## MoVPt<sub>2</sub>Se<sub>8</sub> [P2/m]
GAM results
magnetization M: 0.3 μ_B/atom

## As<sub>2</sub>SeTe<sub>2</sub> [R-3m], in the unit cell of Sc<sub>2</sub>SeTe<sub>2</sub>
rVV10 results
bulk modulus K: 35 GPa

## PdNi<sub>2</sub>InSb [P3m1], +3% equibiaxial strain in (0001), other strain components zero
r2SCAN results
mean NN distance: 2.580 Å
smallest first-neighbour distance of indium: 2.640 Å
maximum distance from In to its first-shell neighbors: 2.876 Å

## Na3WO4 [I-42m]
PBEsol results
remark: doubtful: a missing or small moment may come from starting with too little spin, or none
formation energy per atom: -1.9 eV per atom